First-principles data

At the scalar-relativistic PBE0 level, an isolated neutral Na–Ta atom pair (lowest-lying state found, central collision (b = 0), energy in the centre-of-mass frame) (remark: not checked against measurements) shows a classical turning point at 300 eV of 0.736 Å, a classical turning point at 1000 eV of 0.524 Å and a classical turning point at 3000 eV of 0.3602 Å.

At the scalar-relativistic MP2 level, an isolated neutral Be–Cl atom pair (lowest-lying state found, central collision (b = 0), energy in the centre-of-mass frame) (remark: not checked against measurements) shows a classical turning point at 1000 eV of 0.2647 Å and a classical turning point at 3000 eV of 0.1424 Å.

According to scalar-relativistic ωB97M-V, an isolated neutral As–Rh atom pair (lowest-lying state found, central collision (b = 0), energy in the centre-of-mass frame) (remark: not checked against measurements) has a classical turning point at 1 eV of 1.730 Å, a classical turning point at 3 eV of 1.663 Å, a classical turning point at 10 eV of 1.525 Å, a classical turning point at 30 eV of 1.342 Å, a classical turning point at 100 eV of 1.105 Å and a classical turning point at 300 eV of 0.872 Å.

According to scalar-relativistic Hartree-Fock, an isolated neutral Pd–Tl atom pair (lowest-lying state found, central collision (b = 0), energy in the centre-of-mass frame) (remark: not checked against measurements; lacks spin-orbit coupling, which matters here) has a classical turning point at 1 eV of 2.175 Å, a classical turning point at 3 eV of 2.023 Å, a classical turning point at 10 eV of 1.797 Å, a classical turning point at 30 eV of 1.558 Å, a classical turning point at 100 eV of 1.270 Å and a classical turning point at 300 eV of 1.008 Å.

At the scalar-relativistic PBE0 level, an isolated neutral O–Ne atom pair (lowest-lying state found, central collision (b = 0), energy in the centre-of-mass frame) (remark: not checked against measurements) shows a classical turning point at 1 eV of 1.759 Å, a classical turning point at 3 eV of 1.507 Å, a classical turning point at 10 eV of 1.077 Å, a classical turning point at 30 eV of 0.841 Å, a classical turning point at 100 eV of 0.627 Å and a classical turning point at 300 eV of 0.4509 Å.

At the scalar-relativistic MP2 level, an isolated neutral N–Ne atom pair (lowest-lying state found, central collision (b = 0), energy in the centre-of-mass frame) (remark: not checked against measurements) shows a classical turning point at 1000 eV of 0.2641 Å and a classical turning point at 3000 eV of 0.1447 Å.

According to scalar-relativistic CCSD(T), an isolated neutral Na–Ca atom pair (lowest-lying state found, central collision (b = 0), energy in the centre-of-mass frame) (remark: not checked against measurements) has a classical turning point at 1000 eV of 0.4064 Å and a classical turning point at 3000 eV of 0.2468 Å.

According to scalar-relativistic Hartree-Fock, an isolated neutral Sn–Sb atom pair (lowest-lying state found, central collision (b = 0), energy in the centre-of-mass frame) (remark: not checked against measurements) has a classical turning point at 1 eV of 2.241 Å, a classical turning point at 3 eV of 2.076 Å, a classical turning point at 10 eV of 1.817 Å, a classical turning point at 30 eV of 1.549 Å, a classical turning point at 100 eV of 1.252 Å and a classical turning point at 300 eV of 1.002 Å.

According to scalar-relativistic CCSD(T), an isolated neutral Al–Ge atom pair (lowest-lying state found, central collision (b = 0), energy in the centre-of-mass frame) (remark: not checked against measurements) has a classical turning point at 1 eV of 1.806 Å, a classical turning point at 3 eV of 1.690 Å, a classical turning point at 10 eV of 1.470 Å, a classical turning point at 30 eV of 1.200 Å, a classical turning point at 100 eV of 0.905 Å and a classical turning point at 300 eV of 0.688 Å.

At the scalar-relativistic LDA level, an isolated neutral Cl–Ag atom pair (lowest-lying state found, central collision (b = 0), energy in the centre-of-mass frame) (remark: not checked against measurements) shows a classical turning point at 1 eV of 1.677 Å, a classical turning point at 3 eV of 1.614 Å, a classical turning point at 10 eV of 1.470 Å, a classical turning point at 30 eV of 1.270 Å, a classical turning point at 100 eV of 1.015 Å and a classical turning point at 300 eV of 0.797 Å.

According to scalar-relativistic PBE0, an isolated neutral Ca–Re atom pair (lowest-lying state found, central collision (b = 0), energy in the centre-of-mass frame) (remark: not checked against measurements; lacks spin-orbit coupling, which matters here) has a classical turning point at 1 eV of 2.002 Å, a classical turning point at 3 eV of 1.806 Å, a classical turning point at 10 eV of 1.565 Å, a classical turning point at 30 eV of 1.336 Å and a classical turning point at 100 eV of 1.071 Å.

According to scalar-relativistic LDA, an isolated neutral Sr–Ba atom pair (lowest-lying state found, central collision (b = 0), energy in the centre-of-mass frame) (remark: not checked against measurements) has a classical turning point at 1 eV of 2.751 Å, a classical turning point at 3 eV of 2.340 Å, a classical turning point at 10 eV of 1.966 Å, a classical turning point at 30 eV of 1.634 Å, a classical turning point at 100 eV of 1.277 Å and a classical turning point at 300 eV of 0.972 Å.

At the scalar-relativistic PBE0 level, an isolated neutral Ru–Ag atom pair (lowest-lying state found, central collision (b = 0), energy in the centre-of-mass frame) (remark: not checked against measurements) shows a classical turning point at 1000 eV of 0.696 Å and a classical turning point at 3000 eV of 0.498 Å.

At the scalar-relativistic ωB97M-V level, an isolated pair of neutral Ga and Hg atoms (lowest electronic state found, head-on collision, by centre-of-mass energy) (remark: not checked against measurements) shows a classical turning point at 1000 eV of 0.677 Å and a classical turning point at 3000 eV of 0.4995 Å.

At the scalar-relativistic LDA level, an isolated neutral Rh–Ir atom pair (lowest-lying state found, central collision (b = 0), energy in the centre-of-mass frame) (remark: not checked against measurements) shows a classical turning point at 300 eV of 0.957 Å, a classical turning point at 1000 eV of 0.731 Å and a classical turning point at 3000 eV of 0.538 Å.

At the scalar-relativistic r²SCAN level, an isolated pair of neutral Ca and Ni atoms (lowest electronic state found, head-on collision, by centre-of-mass energy) (remark: not checked against measurements) shows a classical turning point at 1000 eV of 0.507 Å and a classical turning point at 3000 eV of 0.3395 Å.